Simulation summary

Bi2 Mn1 Nb1 in P-3m1 | PBE | net magnetization 0.95 Bohr magnetons per atom
bcc cobalt | rev-vdW-DF2 | net magnetization 1.68 Bohr magnetons per atom; vs measured: saturation moment per atom 1.41 μB (bcc)
Co1 Ni1 Si2 W2 in R-3m | PBEsol | net magnetization 0.24 Bohr magnetons per atom
Al7 Fe16 Y6 in Fm-3m | PBE | net magnetization 0.86 Bohr magnetons per atom
Co4 Nb1 Ti1 in F-43m, biaxially strained by +2.4% in the (111) plane | LDA | net magnetization 0.00 Bohr magnetons per atom
Sr2NbRuO6 in I4/m | HSEsol | net magnetization 0.10 Bohr magnetons per atom
Mn2 Se1 Te1 in P4mm | LDA (VWN) | net magnetization 0.71 Bohr magnetons per atom
manganese(II) telluride in P63/mmc, biaxially strained by +0.5% in the (11-20) plane | LDA | net magnetization 0.00 Bohr magnetons per atom
O4 Ti1 V1 in Pmn21, +1.5% biaxial (001) strain at constant perpendicular cell length | PBEsol | net magnetization 0.17 Bohr magnetons per atom
Bi1 Mn2 Sb1 in P-6m2 | PBE | net magnetization 1.70 Bohr magnetons per atom
K1 Li1 Mn3 O6 in C2 | r2SCAN+rVV10 | net magnetization 0.45 Bohr magnetons per atom
Ruddlesden–Popper Ca3Mn2O7 in Cmc21, uniaxial [001] strain of -1.5% | mBJ | net magnetization 0.50 Bohr magnetons per atom
Ge1 O6 Sr1 V2 in Cc | r²SCAN | net magnetization 0.40 Bohr magnetons per atom
Ni3 O7 Sr2 Y1 in Pmm2 | r²SCAN | net magnetization 0.00 Bohr magnetons per atom
Cd1 Co3 O4 in Pm-3m | PBE (remark: not the ground state) | net magnetization 1.11 Bohr magnetons per atom
Fe1 Ru1 in Pm-3m | WC | net magnetization 1.42 Bohr magnetons per atom